According to PBEsol, Ba2 Hf1 O6 Zr1 in P4/mmm (under an applied pressure of 1.5 GPa) has a calculated energy band gap of 3.30 eV.
According to PBEsol, ZrWO5 in Pm (+2% biaxial strain in the (001) plane, other dimensions held) has a reciprocal of the direction-averaged inverse hole effective mass of 2.095 mₑ, a strain energy per atom of 11.63 meV atom⁻¹ and a mean biaxial stress (tension positive) of 6.941 GPa.
At the r2SCAN+D3(BJ) level, a 2D sheet of S1 Se1 Sn1 shows a conduction-band effective mass of 0.34 mₑ.
At the HSE06@PBE level, a 2D sheet of Mo1 S1 Te1 (+2% uniaxial strain along the shortest lattice vector, other dimensions fixed) (remark: doubtful) shows an electron affinity (EA) of 4.60 eV.